Calculations on Cd2Pb2SeTe3 [Pmmm, no. 47] with r2SCAN yield an energy of formation of -0.5 eV/atom.
Calculations on Pb2ZrTiO6 [Pmm2] with r2SCAN yield a theoretical smallest direct gap of 2.680 eV.